trigonal AlIrTh (space group P31m), Ni dopant on an Ir site (next to 3 Al and 6 Th), 1 out of 9; DFT-r2SCAN; lattice constant a 7.172 Å; lattice constant c 4.147 Å; mean distance from the doped site to its 9 nearest neighbours 2.926 Å; change in volume per atom -0.613 %
hexagonal PbAt2 (space group P6_3mc); rVV10; theoretical smallest direct gap 1.314 eV
hexagonal SnTiScN (space group P6_3mc); DFT-HSE06; theoretical band gap 0.0 eV
trigonal Pt2TiSSe5 (space group P3m1); rVV10; density of states within about 0.4 eV of the Fermi level 0.304 states/eV per atom
Ga8P5Sb3 (space group R3), neutral P vacancy (site 2 of 3), 32-atom cell; SOGGA; theoretical gap between filled and empty levels 0.000 eV
orthorhombic In3RhIr2Ti2Zr (space group Amm2); PET-MAD-S 1.6 (machine-learned potential); bulk modulus 142 GPa
InSe2, neutral Se-on-In antisite in a sheet, 24-atom cell, In-rich; DFT-r2SCAN; formation energy 3.6 eV
trigonal CdScCsCl6 (space group P312), (11-20) surface, 6.7 Å thin film; DFT-HSE06; ionization energy 8.4 eV
monoclinic IrBaSO (space group P2_1/m); HISS (remark: doubtful: it includes the strain energy of another functional's geometry); energy of mixing from BaIrO2 and BaIrS2 in the Cmcm structure 68.73 meV/atom
hexagonal Ni3SrSi2 (space group P6_3/mmc), neutral Ni-on-Si antisite defect, 36-atom simulation cell; DFT-PBEsol; density of states within about 0.4 eV of the Fermi level 0.544 states/eV per atom
hexagonal In3Zr3Sc (space group P6_3/m), (0001) surface, 12.2 Å thin film; DFT-HSE06 (remark: doubtful: it includes the strain energy of another functional's geometry); surface energy 1.2 J/m²
rhombohedral Zn2RhBa (space group R3m); DFT-r2SCAN; theoretical band gap 0.0 eV